DFT results

Q: What does r2SCAN give for KCuZrF7 in Cmcm, no. 63?
A: The Cu–F nearest-neighbor distance is 1.86 angstrom, the Zr–F nearest-neighbor distance is 2.01 angstrom and the K–F nearest-neighbor distance is 2.68 angstrom.